Simulation summary

Crystal	Space group	Theory	Remark	Theoretical band gap including spin-orbit coupling [eV]	observed
tetragonal Hf-Ru-Sn compound HfRu₄Sn₃	I4/mmm, no. 139	r2SCAN	-	0.00	-
CuAu5Ga2	Pbam	r2SCAN	-	0.00	-
orthorhombic vanadium tungsten oxide V₃W₂O₁₂	Pbcn, no. 60	r2SCAN+U	-	0.00	-
tetragonal palladium plutonium nitride PdPu₂N₂	I4/mmm, no. 139	r2SCAN	-	0.00	-
cubic francium lead fluoride Fr₃Pb₄F₁₂	Im3̄m, no. 229	r2SCAN	-	0.00	-
tetragonal dysprosium platinum germanide DyPt₂Ge₂	I4/mmm, no. 139	r2SCAN	4f levels left out	0.00	-
tetragonal W-Ru-Ga compound WRu₅Ga₄	P4/mmm, no. 123	r2SCAN	-	0.00	-
triclinic Li₄MnTiW₂O₁₂	P1, no. 1	HSE06	-	2.95	-
K4Dy3PuS8	R-3m	r2SCAN+rVV10	4f levels left out	0.81	-
hexagonal palladium platinum silicide PdPtSi	P6̄2m, no. 189	r2SCAN	-	0.00	-
rhombohedral Cr-Au-Zn compound CrAu₄Zn₃	R3̄m, no. 166	r2SCAN	-	0.00	-
tetragonal Cr-Pt-In compound Cr₂Pt₉In	P4/mmm, no. 123	r2SCAN	-	0.00	-
tetragonal Zr-Pt-Zn compound ZrPt₂Zn₂	I4/mmm, no. 139	r2SCAN	-	0.00	-
hexagonal Y₃Mg₃IrCuAg	P6̄, no. 174	r2SCAN	-	0.00	-
monoclinic Y-Ir-Ga compound Y₃IrGa₃	C2/m, no. 12	r2SCAN	-	0.00	-
tetragonal palladium gold oxide Pd₂AuO₄	I4₁/a, no. 88	HSE06	-	0.00	-
HoCu4Au	F-43m	r2SCAN	4f levels left out	0.00	-
rhombohedral Au₃SbTe	R3m, no. 160	r2SCAN+rVV10	-	0.00	-
monoclinic Bi₃Se₃S	P2₁/m, no. 11	HSE06	-	0.00	-
monoclinic barium platinum plutonium oxide Ba₂PtPuO₆	C2/m, no. 12	r2SCAN+U	-	0.00	-
orthorhombic gold tantalum telluride AuTaTe₅	Cmcm, no. 63	r2SCAN+rVV10	-	0.00	-
orthorhombic W-Cr compound WCr₅	Cmmm, no. 65	r2SCAN	-	0.00	-
trigonal Y₃Sb₂P	P3̄m1, no. 164	HSE06	-	0.00	-
rhombohedral mercury indium tin sulfide HgIn₄SnS₈	R3m, no. 160	HSE06	-	0.00	-
In9Ga2Sn	P4/mmm	r2SCAN	-	0.00	-
LiSnAs	R-3m	HSE06	-	0.00	-
pyrite-type lead dioxide	Pa3̄, no. 205	HSE06	-	0.00	PbO2 (β, P42/mnm): optical gap 1.7 eV
tetragonal uranium iron silicide UFe₂Si₂	I4/mmm, no. 139	r2SCAN	-	0.00	band gap 0 eV (ThCr2Si2 type, a metal, no gap)
tetragonal lithium iridium copper germanide Li₄IrCuGe₂	P4̄m2, no. 115	r2SCAN	-	0.00	-
monoclinic strontium aluminum antimonide Sr₃Al₂Sb₄	C2/m, no. 12	HSE06	-	0.00	-
monoclinic cerium yttrium plutonium sulfide Ce₂Y₃PuS₆	C2/m, no. 12	r2SCAN	-	0.00	-
cubic thallium silver fluoride TlAgF₃	Pm3̄m, no. 221	r2SCAN	-	0.00	-